First-principles data

Calculations on the etch step (*N)2(*NH)SiF + H2O(g) → (*N)(*NH)SiF(OH) + *NH (H2O breaking the Si-N back bond (to *N)) on OH/NH-terminated β-Si3N4(0001) (6.0 OH/nm², 6.0 NH/nm²) (cell area 1.50 nm²) with HSE06-D3(BJ)//r2SCAN+rVV10 (remark: not checked against measurements; the surface is metastable, as it has a lower form) yield an adsorption energy E_ads before reaction (negative = exothermic) of -0.53 eV, a ΔE (separated reactants → product) of 0.50 eV and a reaction energy ΔE at the best site identified (product minus isolated reactants) of 0.14 eV.
Calculations on gaseous CoCl(CO)2 (name: dicarbonylchlorocobalt) with ωB97M-V//ωB97X-D3(BJ) (remark: not checked against measurements; unsure, as CCSD(T) disagrees; spin-contaminated) yield an adiabatic electron affinity (AEA) of 1.54 eV.
Calculations on a carbon dopant on an oxygen site in A-type La2O3 (charge -1, spin 1/2, on the O site with 6 La at a mean 2.73 Å, about D3d symmetry, nucleus: La with 6 O at 2.39 to 2.78 Å and 1 C at 2.73 Å, 2.73 Å from the atom with the most spin, mean of 6 alike) with hybrid DFT (HSE06) (remark: the isotropic part lacks core polarization) yield a lanthanum-139 principal hyperfine constant closest to zero of 28.2 MHz, a principal ¹³⁹La hyperfine coupling of second-largest magnitude of 31.2 MHz and a principal ¹³⁹La hyperfine coupling of largest magnitude of 73.7 MHz.
With DFT (LDA), we obtain for wurtzite GaN containing 16.7 at.% indium relative to total cations ((0001)-oriented film at +3% biaxial strain, single Ga40In8N48 special quasirandom structure) (remark: not checked against measurements) a √(C_33^D/ρ) of 7.23 km s⁻¹.